{"formula": "amorphous Ga-Zn-O with Ga:Zn = 1:2", "case": "O atom (bonded to 1 Ga and 2 Zn; to 1 Ga and 3 Zn without the defect; 2.14 Å from the defect) at an O vacancy (charge +2; the missing O was bonded to 3 Zn; nearest metals Zn at 1.8 Å, Zn at 1.9 Å, Ga at 3.0 Å, Ga at 3.1 Å and Ga at 3.2 Å)", "xc": "DFT-r2SCAN", "remark": "such values missed their lab check; a learned potential made the glass; includes a lasting rearrangement of the glass", "quadrupole coupling C_Q of ¹⁷O [MHz]": 4.76, "field-gradient asymmetry η": 0.61}
{"formula": "fluorine-terminated bixbyite-type Y2O3(111) with a F surface density of 3.1 nm⁻²", "case": "reaction YH2* + F* + SiH4(g) → YH3* + SiH3F(g) at a top Y atom (originally bonded to 3 O and 3 F), simulation cell with a 1.94 nm² cross-section parallel to the surface", "xc": "rev-vdW-DF2//r2SCAN+rVV10", "remark": "not checked against measurements", "reaction energy of the ligand's uptake [eV]": 1.27}
{"formula": "monoclinic HfO2", "sg": "P21/c", "case": "W-on-Hf substitution adjacent to a Ca-on-Hf substitution, charge -2, spin 1, about C1 symmetry, nucleus: Hf with 7 O at 1.97 to 2.30 Å, 3.39 Å from the atom with the most spin", "xc": "DD-PBE0 on HSE06 geometries", "remark": "hardly checked against measurements for such a metal; the isotropic part lacks core polarization", "isotropic ¹⁷⁷Hf hyperfine coupling a [MHz]": 4.17, "axial ¹⁷⁷Hf hyperfine coupling b (A∥ = a + 2b) [MHz]": 0.48}
{"formula": "glassy InGaZnO4", "case": "Ga atom (with a share of the trapped electrons; neighbours O at 1.91, 1.98 and 1.98 Å; nearest metal Ga at 2.54 Å; 1.79 Å from the defect) at an O vacancy holding one H (charge -1; as H on metal; the missing O was bonded to 1 In and 2 Ga; nearest metals Ga at 1.7 Å, Ga at 1.8 Å, In at 2.4 Å, Zn at 2.8 Å and Zn at 3.2 Å)", "xc": "HSE06 ΔSCF on r2SCAN geometries", "remark": "not checked against measurements; a learned potential made the glass; metals trap two of the electrons, and in HSE06 such forms are almost never as stable as charge +1; without the cell's charged background, about 0.2 eV higher per unit of positive charge", "core-level Ga 2p binding-energy shift (relative to its element's mean in the defect-free film) [eV]": -0.36}
{"formula": "Si-I", "case": "O at an interstitial site adjacent to F at an interstitial site, total spin moment of 0 μB in the +1 charge state and 1 μB in the 0 charge state", "xc": "HISS", "remark": "one charge is never the lowest (negative U); such barriers missed their lab check, and real ones can be far lower", "classical capture barrier from the configuration-coordinate curves (hole capture at charge 0) [eV]": 0.84}
{"formula": "hexagonal GaN", "sg": "P63mc", "case": "gallium vacancy at a perfect basal screw dislocation, Burgers vector 1/3⟨11-20⟩, line along ⟨11-20⟩, core structure: shuffle set, in the middle of a six-membered ring, one defect per 12.7 Å of line", "xc": "DFT-r2SCAN", "distance of its best site from the core's centre (charge 0) [Å]": 1.7}
{"formula": "gaseous Ru(MeCp)(dmpd)", "case": "name: (2,4-dimethylpentadienyl)(methylcyclopentadienyl)ruthenium", "xc": "binary-encounter-Bethe (BEB) theory on Hartree-Fock orbitals with an ωB97M-V threshold", "remark": "not checked against measurements", "electron-impact ionization rate coefficient (Maxwellian electrons, kT = 2 eV) [m³/s]": 2.3e-15, "electron-impact ionization rate coefficient (Maxwellian electrons, kT = 3 eV) [m³/s]": 1.2e-14, "electron-impact ionization rate coefficient (Maxwellian electrons, kT = 5 eV) [m³/s]": 6.2e-14}
{"formula": "trigonal Ni2Al3", "sg": "P-3m1", "case": "Br_i migration, in its equilibrium configuration Br kicks out a host Ni atom and occupies its site", "xc": "r2SCAN+rVV10 on rescaled r2SCAN geometries", "remark": "not checked against measurements; the lowest interstitial has a host atom off its site, which may take a high barrier to reach; reaching this path from the most stable site may cost more", "migration barrier for diffusion within the (001) plane (without zero-point energy) [eV]": 1.01, "migration barrier for diffusion within the (001) plane (with zero-point energy from r2SCAN) [eV]": 0.99}
{"formula": "thermal ALD of Rh on Rh(100) from [RhCl(PF3)2]2, then H2O", "case": "doses: 10 Pa for 2 s then 100 Pa for 10 s, with 5 s purges", "xc": "a mean-field microkinetic model on optB88-vdW//rev-vdW-DF2 (worse than guessing on published processes)", "remark": "this model missed its lab check; saturation is unsure, as dense layers rebuild the surface; unlimited, CVD-like growth from an endless supply of gas, with solid RhO2 favoured", "net Rh growth per cycle (400 °C) [atoms/nm²]": 1.1}
{"formula": "amorphous SiO2 with a surface OH density of 4.1 nm⁻²", "case": "reaction O-H* + O-Sn(OH)3* → (O)2Sn(OH)2* + H2O (condensation; following O-H* + SnCl4 → O-SnCl3* + HCl and then O-SnCl3* + H2O → O-SnCl2(OH)* + HCl and then O-SnCl2(OH)* + H2O → O-SnCl(OH)2* + HCl and then O-SnCl(OH)2* + H2O → O-Sn(OH)3* + HCl; the grafted Sn is bonded to one O and one OH of the surface), calculated in a cell of 1.45 square nanometers", "xc": "RPBE//r2SCAN+rVV10", "remark": "not checked against measurements; one patch of a glass that a learned potential made", "activation barrier [eV]": 0.21, "reverse barrier (from the adsorbed products) [eV]": 0.64, "overall barrier (largest rise from any state to a later one, desorption included) [eV]": 0.44}
{"formula": "Ge vacancy near the HfO2/Ge(001) interface", "case": "d = 3.2 Å into Ge, interface 1, upper Ge (001)/HfO2, 4 Ge neighbours bonded to the site, EF = VBM(Ge), referenced to Ge", "xc": "HISS", "remark": "one site in one model; includes a wider rearrangement of the stack; an unsure charge correction; not checked against measurements", "formation energy (charge +4) [eV]": -0.37, "formation energy (charge +3) [eV]": -0.36, "formation energy (charge +2) [eV]": -0.14, "formation energy (charge +1) [eV]": 0.57}
{"formula": "gas-phase H2O activation by Mo(CH2CHCHCH2)2 through oxidative addition to yield MoH(CH2CHCHCH2)2(OH)", "xc": "ωB97M-V//ωB97X-D3(BJ)", "remark": "this method missed its lab check on transition metals' reaction enthalpies", "reaction enthalpy at 298 K [kJ/mol]": -104.2, "Gibbs energy of reaction at 100 °C and 1 bar [kJ/mol]": -38.8, "Gibbs energy of reaction at 200 °C and 1 bar [kJ/mol]": -21.2, "Gibbs energy of reaction at 300 °C and 1 bar [kJ/mol]": -3.7, "Gibbs energy of reaction at 400 °C and 1 bar [kJ/mol]": 13.6}